At the r²SCAN-L level, ScAlSi [Cmcm] shows a volume of 17 Å³ per atom.
According to BLYP, Mg5SSe4 [I4/mmm] has a volume of 21 Å³ per atom.
At the hybrid DFT (HSE06) level, TiCu2Pd [P4/mmm] shows a volume of 14 Å³ per atom.
At the rVV10 level, Si4Se7S [P3m1] shows a volume of 22 Å³ per atom.
According to DFT (r2SCAN), Zn2SSe [Pmn21] has a volume of 21 Å³ per atom.
At the DFT (PBEsol) level, Sr4SSe3 [R-3m] shows a volume of 29 Å³ per atom.
At the r²SCAN+D3(BJ)-ATM level, TiNb7 [P4/mmm] shows a volume of 18 Å³ per atom.
According to GAM, VSnO4 [I41md] has a volume of 11 Å³ per atom.
According to PET-OMat-S (machine-learned potential), CoAgSn4 [P4/mmm] has a volume of 23 Å³ per atom.
At the BLYP level, VNb3 [P4/mmm] shows a volume of 18 Å³ per atom.
At the SevenNet-l3i5 (machine-learned potential) level, Sn2Ge3 [Imm2] shows a volume of 28 Å³ per atom.
According to DFT (PBEsol), Sr2Mg2Au2Si3Ge [C2] has a volume of 20 Å³ per atom.